trigonal Hf₃Mg₂Li₂N₆ (space group P3m1, #156) / r2SCAN / volume 11.5 Å3/atom
triclinic TcHg₁₀MgTe₄S₈ (space group P1, #1) / r2SCAN+rVV10 / volume 27.9 Å3/atom